Computed values

1. reaction Si(C(CH3)3)(OH)2-OSiH3 + H3PO4 in water that cleaves the Si-O bond (cluster model of low-k film or silane monolayer), 3 further explicit waters, etchant at 1 mol/L, associative path: PBE0-D3(BJ)/SMD//B3LYP-D4 (remark: this method missed its lab check; in ωB97M-V/SMD it lies below a neighboring minimum, so is no barrier from that side) ΔG(separated reactants → TS2) at 25 °C (H transfer) 87.2 kJ/mol, Gibbs free energy of TS3 (H transfer) relative to the separated reactants at 25 °C 89.6 kJ/mol